| crystal | case | theory | remark | result |
|---|---|---|---|---|
| α-cristobalite SiO2(101) with 4.9 single silanols per nm² | reaction O-Ta(NMe2)4* + H2 → O-TaH(NMe2)3* + HNMe2 (co-reactant's ligand exchange; following O-H* + Ta(NMe2)5 → O-Ta(NMe2)4* + HNMe2; the grafted Ta is bonded to one O of the surface), 1.63 nm² cell | r²SCAN+rVV10 | not checked against measurements | reactant Ead (negative for exothermic adsorption) -0.05 eV; net energy change from isolated reactants to isolated products 0.85 eV; final-state energy with the by-product desorbed, referenced to the isolated reactants (best site found) 0.64 eV; relative energy of the adsorbed product state before desorption (separated reactants = 0) -0.23 eV; desorption energy of the gas-phase product 1.08 eV |
| Ge(100)-2×1 with both atoms of every dimer capped by a single H | reaction Ge-H* + MgCp2 → Ge-C5H5* + MgH(C5H5) (ligand's swap with surface hydrogen), 1.28 nm² surface cell | rev-vdW-DF2//r²SCAN+rVV10 | not checked against measurements | pre-reaction adsorption energy, negative when bound -0.46 eV; E(separated products) − E(separated reactants) 1.08 eV; best-site reaction energy including product desorption, from separated reactants to separated products (best of the sites found) 1.04 eV; energy change from separated reactants to products still adsorbed on the surface 0.66 eV; desorption energy of the gaseous product 0.42 eV |